First-principles data

With optB88-vdW, we obtain for the (0001) surface of SiGe in P63/mmc (19.3 Å film, hydrogen-capped) an electron affinity of 3.87 eV.
With B3LYP, we obtain for a neutral missing Cs atom in vacancy-ordered double perovskite caesium hafnium iodide (supercell of 36 atoms) a largest spin moment on one atom of 0.032 μB.
Calculations on the (110) RuAl$_{2}$ surface in I4/mmm (t$_{film}$ = 13.3 Å) with SCAN (remark: doubtful: it includes the strain energy of another functional's geometry) yield a surface energy of 2.06 J/m2.
Calculations on a neutral missing S atom (next to 3 Cd and 1 Zn) in CdZn$_{2}$S$_{3}$ in P3m1 (24-atom supercell, referenced to the pure elements) with DFT-PBE yield a formation energy of 2.03 eV.
With DFT-PBE, we obtain for InGa$_{5}$P$_{5}$As in P3m1 an elastic constant C13 of 32.40 GPa, an elastic constant C33 of 149.6 GPa and an elastic constant C44 of 39.46 GPa.
With DFT-r2SCAN, we obtain for Pb replacing In in ordered In$_{0.5}$Ga$_{0.5}$Te in R$\bar{3}$m (substituted fraction x = 1/13) a substitution energy of 0.06 eV.
Calculations on Cl replacing Se in ordered MgSe$_{0.25}$Te$_{0.75}$ in P$\bar{4}$m2 (substituted fraction x = 1/4) with DFT-r2SCAN yield a lattice constant a of 4.502 Å, a lattice constant c of 12.56 Å, a mean distance from the doped site to its 4 nearest neighbours of 2.687 Å and a change in volume per atom of 0.500 %.
Calculations on Pb substituting for In in InGaSe2 in P-3m1 (1 in 8) with PBE+D3(BJ) yield a lattice constant a of 3.917 Å, a lattice constant c of 16.48 Å, a mean distance from the doped site to its 4 nearest neighbours of 2.788 Å and a change in volume per atom of 1.101 %.
As measured, CrTe (P63/mmc) has a band gap of 0 eV (B8_1 (NiAs type), metallic, no gap). With revPBE, we obtain for NiAs-type chromium monotelluride a calculated band gap of 0.00 eV.
Calculations on CuAuTe in Cmcm with DFT (LDA) yield a density of states within about 0.2 eV of the Fermi level of 0.205 states/eV per atom.
Calculations on a neutral missing Ge atom in LiGe$_{2}$N$_{3}$ in Cmc2$_{1}$ (supercell of 36 atoms) with DFT-r2SCAN yield a mean outward shift of the defect site's first shell of neighbours of 0.133 Å and a largest shift of a host atom of 0.216 Å.
With DFT-r2SCAN, we obtain for the (100) PtNiSiGe surface in P2$_{1}$ (t$_{film}$ = 10.8 Å) a surface energy of 1.74 J/m2.